Computed values

We ran PET-OMAD-S (machine-learned potential) on PbGeSSe (R3m) and found that its lowest optical phonon at the zone centre (negative if imaginary) is 26.71 cm⁻¹.

When In2GaAlO4 (P-6m2) is calculated with MACE-MPA-0 (machine-learned potential), the lowest optical phonon at the zone centre (negative if imaginary) is 27.67 cm⁻¹.

We ran PBE on CsSnF3 (Pm-3m) (remark: doubtful) and found that its lowest optical phonon at the zone centre (negative if imaginary) is -113.1 cm⁻¹.

When InGa3Sb2N6 (P3m1) is calculated with PET-OMAD-S (machine-learned potential), the lowest optical phonon at the zone centre (negative if imaginary) is -28.37 cm⁻¹.

When In3AlO6 (R3) is calculated with PBEsol, the lowest optical phonon at the zone centre (negative if imaginary) is 133.1 cm⁻¹, the mean electronic relative permittivity is 4.590 and the long-wavelength refractive index (mean over directions) is 2.142.

As measured, unstrained NaH (B1, Fm-3m) has a refractive index of 1.47 (at 589 nm). When NaCl-type sodium hydride (ε = +2.4% along [001], all other strain components zero) is calculated with PBE+D3(BJ), the lowest optical phonon at the zone centre (negative if imaginary) is 475.4 cm⁻¹, the mean electronic relative permittivity is 3.138, the long-wavelength refractive index (mean over directions) is 1.771 and the birefringence (extraordinary less ordinary index) is 0.013.

When CaCN2 (R-3m) (+1.5% shear strain between [0001] and [1-100]) is calculated with PBE, the lowest optical phonon at the zone centre (negative if imaginary) is 235.6 cm⁻¹, the mean electronic relative permittivity is 3.346 and the long-wavelength refractive index (mean over directions) is 1.829.

When Mg4SnN4 (P-43m) is calculated with PBE, the lowest optical phonon at the zone centre (negative if imaginary) is 183.9 cm⁻¹ and the birefringence (extraordinary less ordinary index) is 0.000.

When a sheet of Ga2TeSe (+1% biaxial strain in its plane) is calculated with PBE, the lowest optical phonon at the zone centre (negative if imaginary) is 48.12 cm⁻¹.

When rock-salt TiN (Fm-3m) (+2% uniaxial strain along [001], other dimensions held) is calculated with SevenNet-l3i5 (machine-learned potential), the lowest optical phonon at the zone centre (negative if imaginary) is 427.9 cm⁻¹.

When LiMg2Pt (Fm-3m) (+0.5% biaxial strain in the (001) plane) is calculated with PET-OMAD-S (machine-learned potential), the lowest optical phonon at the zone centre (negative if imaginary) is 155.9 cm⁻¹.

When NbW4MoC6 (P-6m2) is calculated with PET-MAD-S 1.6 (machine-learned potential), the lowest optical phonon at the zone centre (negative if imaginary) is 64.15 cm⁻¹.

When Rb2KNbO8 (I-42m) is calculated with PBEsol, the lowest optical phonon at the zone centre (negative if imaginary) is 40.70 cm⁻¹.

We ran EDIP (force field) on silicon-III (under 1.5 GPa pressure) and found that its lowest optical phonon at the zone centre (negative if imaginary) is 92.56 cm⁻¹.

We ran PET-OMat-S (machine-learned potential) on Pb3Si5C4 (P3m1) and found that its lowest optical phonon at the zone centre (negative if imaginary) is 18.50 cm⁻¹.

When unstrained NaBr (Fm-3m) is measured, the refractive index is 1.609 (at 5000 nm). When unstrained NaBr (NaCl type, Fm-3m) is measured, the electronic permittivity is 2.62. We ran AM05 on rock-salt NaBr (Fm-3m) (-3.6% biaxial strain in the (001) plane) and found that its lowest optical phonon at the zone centre (negative if imaginary) is 97.38 cm⁻¹, its mean electronic relative permittivity is 2.900, its long-wavelength refractive index (mean over directions) is 1.703 and its birefringence (extraordinary less ordinary index) is 0.003.

When NiWMoAl (F-43m) is calculated with EAM (force field), the lowest optical phonon at the zone centre (negative if imaginary) is 157.8 cm⁻¹.

We ran PET-OMat-S (machine-learned potential) on LaBi2ScO6 (R3) and found that its lowest optical phonon at the zone centre (negative if imaginary) is 76.56 cm⁻¹.

When CdMgCl4 (C2/m) is calculated with PBE+D3(BJ), the lowest optical phonon at the zone centre (negative if imaginary) is 69.93 cm⁻¹ and the mean electronic relative permittivity is 3.181.

We ran PBEsol on a sheet of Sn3PbO4 and found that its lowest optical phonon at the zone centre (negative if imaginary) is 53.15 cm⁻¹.

We ran r²SCAN+D4 on CdHgS2 (R3m) and found that its lowest optical phonon at the zone centre (negative if imaginary) is 28.25 cm⁻¹.

When Fe2CoPd (P4/mmm) ((001) in-plane biaxial strain of -1.5%) is calculated with PBE, the lowest optical phonon at the zone centre (negative if imaginary) is 112.7 cm⁻¹.

When vacancy-ordered double perovskite cesium hexachlorostannate (Fm-3m) is calculated with PBEsol, the lowest optical phonon at the zone centre (negative if imaginary) is 51.30 cm⁻¹.

We ran PBEsol on B2 PdAl (Pm-3m) ((110) in-plane biaxial strain of -0.5%) and found that its lowest optical phonon at the zone centre (negative if imaginary) is 236.8 cm⁻¹.